Calculated properties

When CuBe2As2 in P-3m1 is calculated with LDA, the volume is 13.7 Å³ per atom.
We ran r2SCAN on HfN₃TiZr in P3m1 ((0001) biaxial strain, ε∥ = +1.6%, ε⊥ = 0) and found that its mean distance to the nearest neighbour is 2.239 Å, its shortest distance from N to its first shell of neighbours is 2.184 Å and its longest distance from N to its first shell of neighbours is 2.329 Å.